hexagonal Zr-Os-Zn compound Zr$_{2}$Os$_{3}$Zn (#194) by r2SCAN → formation energy -0.33 eV per atom
rhombohedral hafnium nitride (Hf$_{6}$N) (#148) by r2SCAN → formation energy -0.61 eV per atom
orthorhombic cadmium zinc oxide (Cd$_{2}$Zn$_{3}$O$_{5}$) (#36) by r2SCAN → formation energy -1.42 eV per atom
PdTe5 (P2/m) by r²SCAN+rVV10 → formation energy -0.14 eV per atom
monoclinic magnesium zirconium tin oxide (MgZrSnO$_{4}$) (#14) by r²SCAN+rVV10 → formation energy -2.83 eV per atom
TiRu3B2 (Amm2), no spin by r2SCAN → formation energy -0.46 eV per atom
Ba2La2NiAs4 (P21/c) by r2SCAN → formation energy -1.34 eV per atom
tetragonal Mn-Fe-Pt compound Mn$_{2}$FePt (#123) by r2SCAN → formation energy -0.34 eV per atom
orthorhombic Cu$_{2}$RhTi$_{2}$Ge$_{2}$Si$_{2}$ (#64) by r2SCAN → formation energy -0.38 eV per atom
trigonal cobalt titanium sulfide (Co$_{3}$TiS$_{5}$) (#164) by r²SCAN+rVV10 → formation energy -0.84 eV per atom
Ni3IrO5 (C2/c) by r²SCAN+U → formation energy -0.99 eV per atom
monoclinic iron hafnium zirconium sulfide (FeHfZrS$_{5}$) (#12) by r²SCAN+rVV10 → formation energy -1.42 eV per atom